DFT results

compound  case  functional  remark  molecular adsorption energy (negative if bound) [eV]
bare C54-TiSi2(001)  HfCl4 adsorbed on a full inhibitor layer of 3-hexyne (bound by hexyne → C6H9* + H*; 2.6 per nm²), less one molecule per cell,, 1.57 nm² cell  r2SCAN+rVV10  not checked against measurements; the slab has a lower form  -3.29
amorphous Si3N4 with 4.3 NH2 and 4.3 NH per nm²  B2H6 adsorbed, 1.16 nm² cell  optB88-vdW//r2SCAN+rVV10  not checked against measurements; one patch of a glass that a learned potential made; the slab has a lower form  -0.48
clean W(110) surface  MoCl5 adsorbed on a full inhibitor layer of thiophene (bound by thiophene → C4H4S*; 2.7 per nm²), simulation cell cross-section 1.48 nm²  rev-vdW-DF2//r2SCAN+rVV10  not checked against measurements; the adsorbed precursor is ionized, so this holds only at about one per cell  -1.49
AlN(0001) with 0.75 ML NH₂ + 0.25 ML NH₃ on the surface Al atoms  MoO2Cl2 adsorbed, simulation cell cross-section 1.00 nm²  HSE06-D3(BJ)//r2SCAN+rVV10  not checked against measurements; includes a surface proton's move; the polar slab has an unscreened field  -1.11